Calculated properties

* wurtzite GaN [P63mc], Mn on Ga's site next to a vacancy of Ga, charge +2, spin 5/2, about Cs symmetry, nucleus: N with 3 Ga at 1.93 Å, 3.89 Å from the atom with the most spin, mean of 2 alike: r²SCAN on HSE06 geometries (remark: a state with opposed spins is lower; the ground state is unsure; in a test radical the isotropic part was over 25% off the all-electron value) isotropic hyperfine parameter A$_{iso}$ of ¹⁴N 12.1 MHz, nitrogen-14 anisotropic hyperfine parameter (A∥ − a)/2 7.73 MHz
* wurtzite aluminum nitride [#186], H–Ca complex (H$_\text{i}$–Ca$_\text{Al}$), charge +1, spin 1/2, about C1 symmetry, nucleus: N with 4 Al at 1.86 to 1.90 Å, 2.8 Å from the atom with the most spin: DD-PBE0 on HSE06 geometries isotropic hyperfine parameter A$_{iso}$ of ¹⁴N 3.98 MHz, nitrogen-14 anisotropic hyperfine parameter (A∥ − a)/2 3.38 MHz, ¹⁴N quadrupole coupling constant e²qQ/h -0.10 MHz, spin-up minus spin-down electron count in the atom's Voronoi cell 0.059 electrons